Zn2AuGaTe4 (zinc gold gallium telluride) in I-42m
functional: r2SCAN+rVV10
C11: 74.9 GPa
C12: 45.1 GPa
C13: 44.9 GPa
C33: 72.6 GPa
C44: 31.0 GPa
C66: 32.2 GPa

intermetallic NiIn2 in Fm-3m
functional: DFT (r2SCAN)
C11: 153 GPa
C12: 62.0 GPa
C44: 37.6 GPa